According to r²SCAN, NaIn(SeO₃)₂ (Pnma) has an electron effective mass along b of 0.51 m0, a conduction-band effective mass along c of 1.1 m0 and a me* along a of 2.1 m0.